Calculated properties

Formula  Space group  Functional  Result
Ba2MgH6  P-3m1  r²SCAN  hole mass (in the ab plane) 1.8 m_e; hole mass (along c) 0.58 m_e
CaCl6Mn2  C2/m, monoclinic  r2SCAN+U+rVV10  hole mass (along b) 0.81 m_e; hole mass (at 19° from [101]) 15 m_e; hole mass (at 36° from [10−1]) 42 m_e
F5Ge4O29Y14  P1, triclinic  r²SCAN  hole mass (along a) 2.3 m_e
CoO6SrW  C2, monoclinic  r2SCAN+U  hole mass (at 3° from c) 4.4 m_e; hole mass (at 3° from the normal to the bc plane) 4.5 m_e; hole mass (along b) 4.7 m_e